First-principles data

At the HSE06 hybrid DFT level, Mn_Hf in monoclinic hafnium oxide (charge -2, spin 5/2, about C1 symmetry, nucleus: Mn with 7 O at 2.09 to 2.44 Å, part of the defect and with the most spin) (remark: transition-metal guests' couplings missed their lab check; the orbital term is left out, and may be large) shows an isotropic ⁵⁵Mn hyperfine coupling a of -168 MHz and an axial ⁵⁵Mn hyperfine coupling b (A∥ = a + 2b) of -0.77 MHz.

At the rev-vdW-DF2 with spin-orbit coupling level, multilayer WSe2 (N = 5) with layer sequence AbA BcB AbA BaB AcA (site order: bottom to top, uppercase = anion) (remark: not checked against measurements) shows a conduction band minimum relative to the vacuum above (at 0.56 of the way from Γ to K) of -4.133 eV, a share of the conduction band minimum on layer 1 from the bottom of 14 %, a share of the conduction band minimum on layer 2 from the bottom of 28 %, a share of the conduction band minimum on layer 3 from the bottom of 43 %, a share of the conduction band minimum on layer 4 from the bottom of 13 % and a share of the conduction band minimum on layer 5 from the bottom of 2 %.

According to r2SCAN meta-GGA, an O atom (neighbours Zn at 1.95 Å (which has 4 O), Zn at 2.02 Å (3 O), In at 2.08 Å (6 O), Zn at 2.09 Å (5 O); 2.64 Å from the defect) at an O vacancy holding two H (charge 0; as two H on metals; the missing O was bonded to 1 Ga and 3 Zn; nearest metals Ga at 1.8 Å, Zn at 2.0 Å, Zn at 2.2 Å, Zn at 2.2 Å and Ga at 3.0 Å) in amorphous oxide with a metal composition of In:Ga:Zn = 1:3:2 (remark: such values missed their lab check; a learned potential made the glass) has a quadrupole coupling C_Q of ¹⁷O of 2.69 MHz and a field-gradient asymmetry η of 0.70.

According to DFT (PBEsol), the band of the bend of OH bonded to Si (the 3rd highest in wavenumber of 3 such; 3 modes per cell) at the reacting site before the step Hf-O-H* + HfCl4 → Hf-O-HfCl3* + HCl (earlier: HfCl4 binds at O-H and loses Cl as HCl, then H2O replaces the grafted group's Cl with OH, releasing HCl (three times)) on hydroxylated (101) face of α-cristobalite SiO2 with 4.9 OH nm⁻² present as single silanols (1.6 nm² surface cell) (remark: not checked against measurements; less sure, as it couples to atoms that were held) has an infrared intensity (per cell, field normal to the surface) of 110 km/mol.